First-principles data

InNaCs$_2$H$_6$ (space group Fm-3m), under 1.5 GPa
functional: PBEsol+D3(BJ)-ATM
remark: without LO-TO splitting
highest zone-center phonon frequency: 1419 cm⁻¹

LiCd2AlO4 (space group I-42m)
functional: r2SCAN
remark: without LO-TO splitting
highest zone-center phonon frequency: 691 cm⁻¹

SnGe3S4 (space group Pm)
functional: rVV10
remark: without LO-TO splitting
highest zone-center phonon frequency: 301 cm⁻¹

Sr$_2$GeSe$_4$ (space group Ama2), ε$_{biax}$ = -2.25% in the (001) plane
functional: r2SCAN
remark: without LO-TO splitting
highest zone-center phonon frequency: 288 cm⁻¹

CsRbI$_2$S$_6$ (space group Pm)
functional: PBEsol
remark: without LO-TO splitting
highest zone-center phonon frequency: 335 cm⁻¹

CuHSe (space group P-1)
functional: r2SCAN+D3(BJ)
remark: without LO-TO splitting
highest zone-center phonon frequency: 4285 cm⁻¹

Al$_3$In$_2$N$_5$ (space group R3m), under 10 GPa
functional: PBEsol
remark: without LO-TO splitting
highest zone-center phonon frequency: 874 cm⁻¹

In$_2$CaTe$_4$ (space group Cccm)
functional: PBEsol
remark: without LO-TO splitting
highest zone-center phonon frequency: 194 cm⁻¹